DFT results

Q: What does DFT-PBEsol give for the (110) facet of AlFeMn in P4/nmm, tetragonal (7.9 Å film)?
A: The vacuum work function is 4.88 eV.

Task: estimate the MACE-MPA-0 (machine-learned potential) result for BaNb2O6 in C2/m.
Answer: lowest optical phonon frequency at Γ (imaginary shown as negative) 81.50 1/cm

Task: estimate the hybrid DFT (HSE06) result for substitutional Ti on the Ca site in Bi$_2$Ca$_3$Sb in P6$_3$/mcm, hexagonal (16.7% Ti).
Answer: theoretical ε(lowest unoccupied) − ε(highest occupied) 0.000 eV

Task: estimate the DFT-PBEsol result for a neutral Pd vacancy defect (site 1 of 2) in Pd$_3$Fe in I4/mmm, tetragonal (32-atom cell).
Answer: D(E) averaged from about 0.4 eV below to about 0.4 eV above E$_F$ 0.881 states/eV per atom, electron spin polarization in an energy window around E$_F$ -32.80 %, total magnetic moment per cell 32.1 μB and maximum local spin moment 3.320 μB